Simulation summary

When Ba2AuP (Fm-3m) is calculated with PET-OMAD-S (machine-learned potential), the shear modulus (Hill average) is 22.90 GPa, the Young's modulus (Hill average) is 58.08 GPa, the elastic constant C11 is 82.96 GPa, the elastic constant C12 is 21.20 GPa, the elastic constant C44 is 18.71 GPa and the Poisson's ratio (Hill average) is 0.268. When MoAgNi2 (I4/mmm) is calculated with PET-OMat-S (machine-learned potential), the shear modulus (Hill average) is 42.22 GPa, the Young's modulus (Hill average) is 118.1 GPa, the elastic constant C11 is 292.5 GPa, the elastic constant C12 is 103.4 GPa, the elastic constant C13 is 187.2 GPa and the elastic constant C33 is 209.1 GPa. When FrOsF6 (R-3) is calculated with HISS, the shear modulus (Hill average) is 4.94 GPa, the Young's modulus (Hill average) is 11.63 GPa, the elastic constant C11 is 13.50 GPa, the elastic constant C12 is 0.37 GPa, the elastic constant C13 is 1.93 GPa and the elastic constant C33 is 19.88 GPa. We ran PET-OMat-S (machine-learned potential) on PtTiCu2 (Cmmm) and found that its shear modulus (Hill average) is 49.64 GPa, its Young's modulus (Hill average) is 134.8 GPa, its Poisson's ratio (Hill average) is 0.358, its longitudinal speed of sound in a polycrystal is 4.520 km/s, its transverse speed of sound in a polycrystal is 2.125 km/s and its elastic Debye temperature is 295.6 K. When SnGeSi4 (Cm) is calculated with DFT (PBEsol), the shear modulus (Hill average) is 50.33 GPa, the Young's modulus (Hill average) is 124.2 GPa, the Poisson's ratio (Hill average) is 0.234, the Vickers hardness (empirical estimate) is 7.599 GPa and the longitudinal speed of sound in a polycrystal is 6.224 km/s. When La2Zn4AlGa3 (C222) is calculated with PET-OMat-S (machine-learned potential), the shear modulus (Hill average) is 40.62 GPa, the Young's modulus (Hill average) is 102.0 GPa, the Poisson's ratio (Hill average) is 0.255, the longitudinal speed of sound in a polycrystal is 4.386 km/s, the transverse speed of sound in a polycrystal is 2.516 km/s and the elastic Debye temperature is 306.2 K. We ran PET-MAD-S 1.6 (machine-learned potential) on Mg2Cd3SSe4 (R3m) and found that its shear modulus (Hill average) is 16.80 GPa, its Young's modulus (Hill average) is 45.35 GPa, its elastic constant C11 is 77.17 GPa, its elastic constant C12 is 38.63 GPa, its elastic constant C13 is 34.35 GPa and its elastic constant C33 is 83.88 GPa. We ran SevenNet-l3i5 (machine-learned potential) on MgYNi2P2 (P-3m1) and found that its shear modulus (Hill average) is 41.18 GPa, its Young's modulus (Hill average) is 108.9 GPa, its elastic constant C11 is 233.3 GPa, its elastic constant C12 is 115.8 GPa, its elastic constant C13 is 72.69 GPa and its elastic constant C33 is 87.07 GPa. When Ti4TaV3Mn2 (Amm2) is calculated with MACE-MPA-0 (machine-learned potential), the shear modulus (Hill average) is 38.59 GPa, the Young's modulus (Hill average) is 105.9 GPa, the highest zone-centre vibration of the computed cell is 247.8 cm⁻¹, the Poisson's ratio (Hill average) is 0.372, the longitudinal speed of sound in a polycrystal is 5.091 km/s and the transverse speed of sound in a polycrystal is 2.298 km/s. We ran PET-OMAD-S (machine-learned potential) on SnSi7 (R3) and found that its shear modulus (Hill average) is 43.31 GPa, its Young's modulus (Hill average) is 107.8 GPa, its elastic constant C11 is 120.5 GPa, its elastic constant C12 is 34.20 GPa, its elastic constant C13 is 49.25 GPa and its elastic constant C33 is 129.3 GPa. When Au4S4I3Br (P1) is calculated with HSE06+D3(BJ), the shear modulus (Hill average) is 16.61 GPa, the Young's modulus (Hill average) is 41.77 GPa, the highest zone-centre vibration of the computed cell is 458.3 cm⁻¹, the energy of mixing from AuSBr and AuSI in the P-1 structure is 0.691 meV/atom, the Poisson's ratio (Hill average) is 0.257 and the longitudinal speed of sound in a polycrystal is 2.632 km/s. When YAlF6 (Fm-3m) is calculated with PET-MAD-S 1.6+D3(BJ) (machine-learned potential), the shear modulus (Hill average) is 43.24 GPa, the Young's modulus (Hill average) is 113.0 GPa, the elastic constant C11 is 253.4 GPa, the elastic constant C12 is 19.25 GPa, the elastic constant C44 is 18.83 GPa and the Poisson's ratio (Hill average) is 0.306. We ran MACE-MPA-0 (machine-learned potential) on CoNiCu (P3m1) and found that its shear modulus (Hill average) is 80.07 GPa, its Young's modulus (Hill average) is 208.0 GPa, its elastic constant C11 is 303.9 GPa, its elastic constant C12 is 122.9 GPa, its elastic constant C13 is 90.80 GPa and its elastic constant C33 is 333.2 GPa. When BaRhPO6 (P312) is calculated with SevenNet-0+D3(BJ) (machine-learned potential), the shear modulus (Hill average) is 35.20 GPa, the Young's modulus (Hill average) is 94.80 GPa, the elastic constant C11 is 179.4 GPa, the elastic constant C12 is 108.8 GPa, the elastic constant C13 is 61.72 GPa and the elastic constant C33 is 132.2 GPa. When Rb2CuBr3Cl (Amm2) is calculated with DFT (PBEsol) (remark: not the ground state), the shear modulus (Hill average) is 6.58 GPa, the Young's modulus (Hill average) is 16.31 GPa, the largest spin moment on one atom is 0.410 μB, the Poisson's ratio (Hill average) is 0.240, the longitudinal speed of sound in a polycrystal is 2.364 km/s and the transverse speed of sound in a polycrystal is 1.383 km/s. When Sc2YN3 (Cmcm) is calculated with DFT (PBEsol), the shear modulus (Hill average) is 144.8 GPa, the Young's modulus (Hill average) is 347.4 GPa, the Poisson's ratio (Hill average) is 0.200, the longitudinal speed of sound in a polycrystal is 8.799 km/s, the transverse speed of sound in a polycrystal is 5.391 km/s and the elastic Debye temperature is 768.3 K. When Ba3Ti2Te6 (I4/mmm) is calculated with MACE-MPA-0 (machine-learned potential), the shear modulus (Hill average) is 12.09 GPa, the Young's modulus (Hill average) is 32.17 GPa, the elastic constant C11 is 54.85 GPa, the elastic constant C12 is 23.38 GPa, the elastic constant C13 is 18.42 GPa and the elastic constant C33 is 54.05 GPa. We ran SevenNet-0 (machine-learned potential) on Zr3HfN4 (Pmm2) and found that its shear modulus (Hill average) is 103.9 GPa, its Young's modulus (Hill average) is 273.9 GPa, its Poisson's ratio (Hill average) is 0.318, its longitudinal speed of sound in a polycrystal is 6.691 km/s, its transverse speed of sound in a polycrystal is 3.458 km/s and its elastic Debye temperature is 501.5 K. When Cd2HgZnSe4 (R3m) is calculated with PET-MAD-S 1.6 (machine-learned potential), the shear modulus (Hill average) is 16.92 GPa, the Young's modulus (Hill average) is 45.62 GPa, the elastic constant C11 is 74.41 GPa, the elastic constant C12 is 37.38 GPa, the elastic constant C13 is 34.25 GPa and the elastic constant C33 is 89.72 GPa. We ran MACE-MPA-0 (machine-learned potential) on Mg6S5Se (P-3m1) and found that its shear modulus (Hill average) is 47.12 GPa, its Young's modulus (Hill average) is 116.2 GPa, its elastic constant C11 is 136.8 GPa, its elastic constant C12 is 41.67 GPa, its elastic constant C13 is 38.29 GPa and its elastic constant C33 is 142.0 GPa. We ran PET-OMat-S (machine-learned potential) on KLiSe (P4/nmm) and found that its shear modulus (Hill average) is 15.08 GPa, its Young's modulus (Hill average) is 37.26 GPa, its elastic constant C11 is 46.75 GPa, its elastic constant C12 is 10.48 GPa, its elastic constant C13 is 15.57 GPa and its elastic constant C33 is 35.34 GPa. When NiGeF6 (R-3) is calculated with DFT (PBEsol), the shear modulus (Hill average) is 38.25 GPa, the Young's modulus (Hill average) is 86.68 GPa, the largest spin moment on one atom is 1.700 μB, the Poisson's ratio (Hill average) is 0.133, the longitudinal speed of sound in a polycrystal is 4.534 km/s and the transverse speed of sound in a polycrystal is 2.950 km/s. We ran PET-OMat-S (machine-learned potential) on Mn2IrIn (F-43m) (remark: not the ground state) and found that its shear modulus (Hill average) is 32.94 GPa, its Young's modulus (Hill average) is 93.30 GPa, its elastic constant C11 is 196.0 GPa, its elastic constant C12 is 180.5 GPa, its elastic constant C44 is 76.54 GPa and its Poisson's ratio (Hill average) is 0.416. When SrRuZnH6 (R3m) is calculated with PET-OMat-S+D3(BJ) (machine-learned potential), the shear modulus (Hill average) is 14.79 GPa, the Young's modulus (Hill average) is 40.79 GPa, the elastic constant C11 is 114.5 GPa, the elastic constant C12 is 28.67 GPa, the elastic constant C13 is 34.81 GPa and the elastic constant C33 is 83.96 GPa.